First-principles data

Formula; Symmetry; Case; Method; Result; measured
ZnCdMg2O4; P3m1; Vac_Zn^0, 32-atom cell; HSE06+D4; "computed widest gap in the density of states around EF 1.682 eV; computed E_gap (HOMO-LUMO) 0.133 eV; total spin moment ms of the cell 2 μB; maximum atom-resolved spin moment 0.476 μB"; -
orthorhombic calcium chloride; Pnnm; -; r2SCAN; "computed widest gap in the density of states around EF 6.048 eV; computed E_gap (HOMO-LUMO) 6.048 eV"; band gap 10.5 eV (single crystal, XPS and quantum yield)
silicon carbide; P3m1; -; r2SCAN; "computed widest gap in the density of states around EF 0.943 eV; computed E_gap (HOMO-LUMO) 0.943 eV"; SiC (hexagonal, P63mc): band gap 2.86 eV (single crystal)
GaIn3Te2Se2; P3m1; Cl_Se (next to 3 Ga), 1 in 8; r²SCAN+D3(BJ); "computed widest gap in the density of states around EF 0.367 eV; computed E_gap (HOMO-LUMO) 0.000 eV"; -